| crystal | symmetry | case | theory | remark | result |
|---|---|---|---|---|---|
| triclinic GeSi5 | P-1 | substitutional Al impurity at the Ge site, 1/4 substitution | GGA-PBEsol | doubtful: it includes the strain energy of another functional's geometry | substitution energy 0.81 eV |
| (100) orthorhombic NiZrGe2 surface | Pmn2_1 | d_slab = 5.9 Å | vdW-DF-cx | doubtful: it includes the strain energy of another functional's geometry | surface energy 1.57 J/m2 |